We ran r2SCAN meta-GGA on As on N's site next to Be on Ga's site in wurtzite GaN (P63mc) (in its lowest form at each charge) (remark: not checked against measurements) and found that its transition level ε(+/0) measured from the VBM is 0.10 eV, its pressure coefficient of the (+1/0) charge transition level with respect to the valence band edge is 1 meV/GPa and its shift per unit pressure of the (+1/0) trap depth measured from the conduction band edge, EC − ET is 34 meV/GPa.
When a regular Si-Si bond with added Cl near the SiO2/Si(001) interface (model 3) (located in Si, interface 1 at a distance of 1.6 Å) is calculated with HSE06 hybrid DFT (remark: one site in one model; the passivant doesn't stay bonded at the defect; its depth differs with its charge), the total spin magnetisation in charge state -1 is 0.00 Bohr magnetons, the distance from the Cl atom to its nearest bonded neighbor, Si, in the -1 charge state is 2.317 Å and the IAO charge on the chlorine atom (q = -1) is -0.40 e.
We ran r2SCAN meta-GGA on Al at the coincidence interface of Ir(111) with Al-terminated α-Al2O3(0001) (substituting on the most open Ir site, one solute atom per 0.77 nm², matched at 3:1 surface cells, rotated by 30°, Al2O3 strained by -1.1% and -1.1%) (remark: not checked against measurements; an idealized interface, with no sites tried inside the Al2O3; the cell's two interfaces act on each other across the thin layer) and found that its segregation energy from substitutional solution in bulk iridium (negative when the solute is bound) is -0.22 eV.
We ran PW6B95-D3(BJ)//ωB97X-D3(BJ) on the gas-phase oxidative addition WCp2 + HBr → WHCp2Br (remark: the same calculation in ωB97M-V missed its lab check on transition metals' reaction enthalpies; strong spin-orbit coupling is left out) and found that its H(products) − H(reactants) at 298 K is -244.5 kJ mol⁻¹.